{"compound": "tetragonal Co2Fe3Ni", "space_group": "P4/mmm", "method": "SevenNet-l3i5 (machine-learned potential)", "isotropic shear modulus μ (Hill approximation) [GPa]": 88.41, "Young's modulus E in the Hill approximation [GPa]": 230.6, "C11 [GPa]": 247.8, "C12 [GPa]": 141.1, "C13 [GPa]": 182.6, "C33 [GPa]": 287.0}
{"compound": "monoclinic lanthanum orthotantalate", "system": "neutral O monovacancy (site 1 of 4), 24-atom cell", "method": "r²SCAN", "maximum change in position of a host atom [angstrom]": 0.145}
{"compound": "BaTe", "system": "(110) film, about 10 Å thick, with Ca for the outermost Ba", "method": "GGA-PBEsol", "mean nearest-neighbour (NN) spacing [angstrom]": 3.179, "thickness excluding van der Waals radii [angstrom]": 7.128, "dNN between a substituted site and the rest of the film [angstrom]": 3.054}
{"compound": "Nb3Cl8", "space_group": "P-3m1", "system": "neutral Cu interstitial, 44-atom cell, Cl-rich", "method": "GGA-PBE", "remark": "doubtful: it includes the strain energy of another functional's geometry", "formation enthalpy [eV]": 1.69}
{"compound": "tetragonal NaI (sodium iodide)", "space_group": "I4/mmm", "system": "Hg substitutional on Na, under -1.2% of biaxial strain in the (001) plane, 1 in 16", "method": "GGA-PBEsol", "cell parameter a [angstrom]": 4.466, "c [angstrom]": 6.450, "average of the 6 shortest interatomic distances from the doping site [angstrom]": 3.215, "atomic volume change ΔΩ/Ω0 [%]": 0.209}
{"compound": "trigonal ordered Ga0.5Al0.5N", "space_group": "P3m1", "system": "(11-20) slab, 4.7 Å film", "method": "HSE06@PBE", "computed energy gap [eV]": 2.85}
{"compound": "monoclinic In6SSe4Te", "space_group": "Cm", "system": "two-dimensional (2D) nanosheet, 2 layers", "method": "r²SCAN+D4", "conduction-band effective mass [m0]": 0.18}
{"compound": "WMoGeSi3", "space_group": "P4mm", "system": "neutral W-on-Ge antisite, 24-atom cell", "method": "GGA-PBEsol", "average outward breathing displacement of the defect's nearest neighbours [angstrom]": 0.001, "maximum change in position of a host atom [angstrom]": 0.026}
{"compound": "trigonal ZrTe2 (zirconium(IV) telluride)", "space_group": "P-3m1", "system": "Bi substitutional on Te, under -0.75% of biaxial strain in the (0001) plane, 1 in 18", "method": "DFT-LDA", "remark": "doubtful: it includes the strain energy of another functional's geometry", "substitution energy [eV]": 1.41}
{"compound": "B20 cobalt monogermanide", "space_group": "P213", "method": "GGA-PBEsol", "remark": "doubtful: it includes the strain energy of another functional's geometry", "enthalpy of formation [eV atom⁻¹]": -0.29}
{"compound": "rhombohedral AsGaInN", "space_group": "R3m", "method": "PET-MAD-S 1.6 (machine-learned potential)", "enthalpy of formation [eV atom⁻¹]": 0.10}
{"compound": "cubic ordered HgTe0.75Se0.25", "space_group": "P-43m", "system": "S substitutional on Se, 1 in 4", "method": "GGA-PBEsol", "substitution energy [eV]": 0.16}
{"compound": "monoclinic Br4CaCd", "space_group": "C2/m", "method": "HSEsol", "computed energy gap [eV]": 4.14}
{"compound": "ZrSSe", "space_group": "C2/m", "system": "sheet, 2 layers", "method": "r²SCAN+D3(BJ)", "cleavage energy [J m⁻²]": 0.35}
{"compound": "monoclinic Hf2S6Ti", "space_group": "C2/m", "system": "two-dimensional (2D) nanosheet, 2 layers", "method": "r²SCAN+D3(BJ)", "ionization potential (IP) [eV]": 6.49}
{"compound": "ordered BiSbSe1.5Te1.5", "system": "neutral Te-on-Se antisite defect (next to 3 Bi and 3 Sb) in a sheet, 20-atom cell", "method": "GGA-PBE", "remark": "doubtful", "EA [eV]": 4.85}
{"compound": "rhombohedral AlInMgO4", "space_group": "R3m", "method": "GGA-PBEsol", "conduction-band effective mass [m0]": 0.30}
{"compound": "monoclinic C5W6", "space_group": "C2/m", "system": "(110) slab, 8.7 Å film", "method": "GGA-PBEsol", "surface energy per unit area [J m⁻²]": 2.43}
{"compound": "tetragonal CoO6ReSr2", "space_group": "I4/m", "method": "BLYP", "largest atomic spin magnetic moment [Bohr magnetons]": 2.316}
{"compound": "rhombohedral Li2Pd4SnZn", "space_group": "R-3m", "method": "r²SCAN", "electronic density of states near the Fermi level (within about 0.4 eV) [states/eV per atom]": 0.356}
{"compound": "Bi2Se3", "space_group": "Pnma", "system": "(100) surface, 11.6 Å film", "method": "DFT-LDA", "ionization potential (IP) [eV]": 5.41}
{"compound": "orthorhombic As5In6P", "space_group": "C222", "system": "neutral P-on-In antisite defect (next to 3 As and 1 P), 24-atom cell, from the pure elements", "method": "DFT-LDA", "remark": "doubtful", "formation enthalpy [eV]": 2.02}
{"compound": "orthorhombic ordered Ta0.5Nb0.5N", "space_group": "Imm2", "system": "O substitutional on N (next to 4 Nb and 2 Ta), 1 in 16", "method": "r²SCAN", "substitution energy [eV]": -0.84}
{"compound": "Ge3SiO8", "space_group": "C2", "system": "Bi substituting for Ge (site 2 of 2), 8.33% Bi", "method": "r²SCAN", "cell parameter a [angstrom]": 7.075, "lattice parameter b [angstrom]": 7.008, "c [angstrom]": 7.245, "average of the 4 shortest interatomic distances from the doping site [angstrom]": 2.100, "atomic volume change ΔΩ/Ω0 [%]": 2.997}
{"compound": "Janus PtSSe", "space_group": "P3m1", "system": "two-dimensional (2D) nanosheet, 4 layers", "method": "PBE+D3(BJ)", "cleavage energy [J m⁻²]": 0.75}
{"compound": "orthorhombic ordered In0.8Ga0.2As", "space_group": "Imm2", "system": "(100) slab, 6.5 Å film", "method": "SCAN", "ionization potential (IP) [eV]": 5.12}
{"compound": "CaCH2O3Cl", "space_group": "C2/m", "system": "neutral C interstitial, 32-atom cell, from the pure elements", "method": "GGA-PBE", "formation enthalpy [eV]": 3.87}
{"compound": "β-trigermanium tetranitride", "system": "(0001) slab, 7.8 Å film", "method": "HSE06+D3(BJ)", "computed energy gap [eV]": 1.80}
{"compound": "monoclinic HfO4V", "space_group": "P21/c", "method": "GGA-PBEsol", "V/N [Å3/atom]": 11.0}
{"compound": "cubic CSi7", "space_group": "P-43m", "system": "N substitutional on Si (next to 1 C), 1 in 28", "method": "GGA-PBE", "substitution energy [eV]": -1.07}
{"compound": "orthorhombic CoCu3Ni2", "space_group": "Pmmm", "system": "(110) slab, 4.1 Å film", "method": "GGA-PBE", "surface energy per unit area [J m⁻²]": 1.65}
{"compound": "orthorhombic AlCuPt", "space_group": "Ima2", "system": "(010) slab, 9.8 Å film", "method": "GGA-PBE", "mean nearest-neighbour (NN) spacing [angstrom]": 2.434, "geometric slab thickness excluding atomic radii [angstrom]": 8.197, "min. internuclear distance [angstrom]": 2.293}